Computed values

Mo diffusion along the Σ5(210)[001] STGB in fcc Ir by RPBE (remark: the same calculation in r2SCAN missed its lab check) => E_m(Mo_Ir–V_Ir) along [001] 1.55 eV, E_m(Mo_Ir–V_Ir) along [12̄0] 1.89 eV, Mo interstitial(cy) migration barrier along [001] 1.39 eV, Mo interstitial(cy) migration barrier along [12̄0] 1.68 eV